DFT results

compound & case & theory & remark & out-of-plane ΔP at 1 MV/cm (softer polarity) [μC/cm2] & energy-storage density W at 1 MV/cm normal to the film in the softer sense [J/cm³] \\
\hline
perovskite KNbO3 & (001) film at 0% biaxial strain, space group R3m, pseudocubic axes a ≤ b, single domain at 0 K and fixed strain & r²SCAN+rVV10 with PBEsol's Born charges and ε∞ & this method missed its lab check; the cell is polar, so this may be a frozen ferroelectric's response; r2SCAN+rVV10 missed a lab check of how strain shifts anatase's soft mode & 4.50 & 2.43 \\
rutile TiO2 with 1 Al for Ti and 1 Ta for Ti in 8 formula units & lowest arrangement found, (110) film clamped to the lattice of RuO2, space group Cm, the ideal rutile cell's axes a ≤ b, single domain at 0 K and fixed strain & r²SCAN+rVV10 with PBEsol's Born charges and ε∞ & this method missed its lab check; for one orientation of the dopants; seems to include a switch that may be irreversible; the cell is polar, so this may be a frozen ferroelectric's response; r2SCAN+rVV10 missed a lab check of how strain shifts anatase's soft mode; undoped rutile TiO2 comes out much too soft & 24.54 & 11.20 \\
rutile-phase TiO$_{2}$ & (111) film strained 50% of the way to the lattice of SnO2, space group Cc, the ideal rutile cell's axes a ≤ b, single domain at 0 K and fixed strain & LDA & the same calculation in r2SCAN+rVV10 missed its lab check; the cell is polar, so this may be a frozen ferroelectric's response; r2SCAN+rVV10 missed a lab check of how strain shifts anatase's soft mode; undoped rutile TiO2 comes out much too soft & 22.12 & 8.65 \\
rutile cell of 8 TiO$_{2}$ formula units with 2 Ti replaced with Sc and 1 O atom removed & lowest-energy configuration found, (110) film under -2% biaxial strain, space group Imm2, ideal rutile axes with a ≤ b, single domain, 0 K, constant strain & GGA-PBEsol & the same calculation in r2SCAN+rVV10 missed its lab check; for one orientation of the dopants; r2SCAN+rVV10 missed a lab check of how strain shifts anatase's soft mode; undoped rutile TiO2 comes out much too soft & 1.49 & 0.74 \\